Calculated properties

Compound  Symmetry  Case  Method  Remark  Closest germanium–oxygen distance, charge state +2 [angstrom]  Displacement of Ge from the lattice site in charge state +2 [angstrom]  Closest germanium–oxygen distance, charge state 0 [angstrom]  Displacement of Ge from the lattice site in charge state 0 [angstrom]  Closest germanium–oxygen distance, charge state -2 [angstrom]  Displacement of Ge from the lattice site in charge state -2 [angstrom]
TiZrPb2O6  R3m, #160  germanium-on-titanium substitution  HSE06  this charge state isn't settled  1.76  0.49  1.88  0.09  1.91  0.33